{"compound": "amorphous-phase InGaZnO₄", "system": "Ga atom (bonded to 5 O; 3.78 Å from the defect) at an O vacancy holding two H (charge 0; as two H on metals; the missing O was bonded to 2 Ga and 1 Zn; nearest metals Ga at 1.9 Å, Zn at 2.1 Å, Ga at 2.5 Å, Ga at 3.1 Å and Zn at 3.4 Å)", "method": "HSE06 on r²SCAN geometries", "remark": "such values missed their lab check; a learned potential made the glass", "gallium-71 quadrupolar coupling C_Q [MHz]": 8.8}